Calculated properties

According to DFT-HSE06, YSc2Ti3Pt3 intermetallic in Amm2, No. 38 (remark: doubtful: it includes the strain energy of another functional's geometry) has a ΔH_mix relative to ScTiPt (P-62m) and YTiPt (P-62m) of 5.074 meV per atom.